* CsK2P (Fm-3m): r2SCAN formation energy per atom -0.32 eV/atom
* Sc₃In₃Al₂N₈ (#10): PET-OMat-S (machine-learned potential) formation energy per atom -0.84 eV/atom
* Y₃Ag₄InTe₈ (#12): r2SCAN (remark: doubtful: it includes the strain energy of another functional's geometry) formation energy per atom -0.77 eV/atom
* Ba₃PtAu₂As₃ (#155): SCAN+rVV10 formation energy per atom -1.17 eV/atom
* L10 MnNi (#123): SOGGA11 formation energy per atom -0.05 eV/atom
* MgTl₂Se₄ (#166): LDA formation energy per atom -0.46 eV/atom
* Zr2Pt2GaBi (I-42d): PBEsol formation energy per atom -0.88 eV/atom
* Nb₄Si₃GeTe₄ (#121): LDA formation energy per atom -0.51 eV/atom